Ca4N2HBr [R-3m] by r2SCAN => formation enthalpy -1.31 eV/atom
As2SSc3 [No. 71] by optB88-vdW (remark: doubtful: it includes the strain energy of another functional's geometry) => formation enthalpy -1.69 eV/atom
Al2IrPt [No. 47] by r2SCAN+SOC => formation enthalpy -0.97 eV/atom
ScTiP2 [P4/mmm] by r2SCAN => formation enthalpy -1.42 eV/atom
PtSi2 [No. 58] by TM => formation enthalpy -0.46 eV/atom
Ta2NbRe [Fm-3m] by SevenNet-0 (machine-learned potential) => formation enthalpy -0.23 eV/atom
CaPbS2 [No. 12] by PET-OMAD-S (machine-learned potential) => formation enthalpy -1.37 eV/atom
Cu4NbZn [No. 216] by PBEsol => formation enthalpy 0.09 eV/atom
LaRu2Ga3 [P6/mmm] by OFR2 => formation enthalpy -0.43 eV/atom
Ag4InSn [No. 123] by HSE06 => formation enthalpy -0.01 eV/atom
CaGa2S3Se [No. 1] by LDA => formation enthalpy -1.19 eV/atom
Al3B2P4Sb [No. 160] by HSE06 => formation enthalpy -0.14 eV/atom
CsF4LiRb2 [No. 44] by r2SCAN+D3(BJ) => formation enthalpy -2.89 eV/atom
C3MoNb2Ta3 [No. 156] by LDA => formation enthalpy -0.55 eV/atom
GeIrMgRu [No. 216] by r2SCAN+SOC => formation enthalpy -0.32 eV/atom
CdHfSc4 [No. 123] by HSE06 (remark: doubtful: it includes the strain energy of another functional's geometry) => formation enthalpy -0.05 eV/atom